Computed values

Q: What does r²SCAN give for an O atom (bonded to 1 In, 1 Ga and 1 Zn; 3.32 Å from the defect) at an O vacancy (charge +2; the missing O was bonded to 1 In, 2 Ga and 1 Zn; nearest metals Ga at 2.3 Å, In at 2.4 Å, Ga at 2.5 Å, Ga at 2.8 Å and Zn at 2.9 Å) in amorphous InGaZnO4 (a-InGaZnO4) (remark: such values missed their lab check; a learned potential made the glass)?
A: The quadrupole coupling C_Q of ¹⁷O is 5.23 MHz and the field-gradient asymmetry η is 0.35.